## LuPdSn in P-62m
PBEsol+U results
D(E) averaged from about 0.2 eV below to about 0.2 eV above EF: 0.349 states/eV per atom

## YPd2P2 in P4/mmm
PET-OMat-S (machine-learned potential) results
remark: without LO-TO splitting
ω_max(Γ): 437 1/cm

## NbRhGe in F-43m
DFT (PBEsol) results
calculated bandgap energy: 0.6 eV

## YAgSn in P-6m2
rSCAN results
D(E) averaged from about 0.4 eV below to about 0.4 eV above EF: 0.305 states/eV per atom

## CaAgLaGa in F-43m
PET-OMat-S (machine-learned potential) results
longitudinal sound velocity vl (polycrystalline): 3.657 km/s
transverse sound velocity vt of the polycrystalline aggregate: 1.964 km/s
Debye temperature from elastic constants: 219.1 K

## orthorhombic tridymite (SiO2) in C2221
DFT (PBEsol) results
lowest ω_opt(Γ) (< 0 if imaginary): 40.85 1/cm

## RbCsMgCl4 in I4mm
OFR2 results
calculated bandgap energy: 5.2 eV

## wurtzite-stannite Ag2ZnSiS4, +2% biaxial strain in the (001) plane, other dimensions held
DFT (PBEsol) results
remark: without LO-TO splitting
ω_max(Γ): 500 1/cm

## Nb2CrMn in Fm-3m, +2% uniaxial strain along [001]
r2SCAN meta-GGA results
lowest ω_opt(Γ) (< 0 if imaginary): 218.7 1/cm

## CsInO2 in R-3m
HSE06+BSE results
index of refraction n at a wavelength of 589 nm accounting for electron-hole attraction: 2.159

## YPtP in P-6m2
PET-OMAD-S (machine-learned potential) results
formation energy: -1.4 eV/atom

## TiMoN in P4/nmm
PET-MAD-S 1.6 (machine-learned potential) results
Hill-averaged shear modulus GH: 128.8 GPa
Hill-averaged Young's modulus: 327.3 GPa
elastic stiffness coefficient c11: 404.4 GPa
elastic stiffness coefficient c12: 131.7 GPa
elastic stiffness coefficient c13: 159.5 GPa
elastic stiffness coefficient c33: 435.7 GPa

## NaKSeS in P3m1
DFT (PBEsol) results
mean atomic volume: 28 Å³ per atom

## geikielite (MgTiO3) in R-3, -3% uniaxial strain along [0001]
rigid-ion Morse (force field) results
total energy per atom referenced to zero strain: 7.270 meV/atom
uniaxial tensile stress (negative in compression): -7.336 GPa

## BaSnF6 in R-3m
HLE16 results
⟨ε∞⟩: 2.022
direction-averaged n(0): 1.422
double refraction (ne − no): 0.024

## MgZn7O8 in P3m1, +1.5% biaxial strain in the (0001) plane
DFT (PBEsol) results
mean atomic volume: 12 Å³ per atom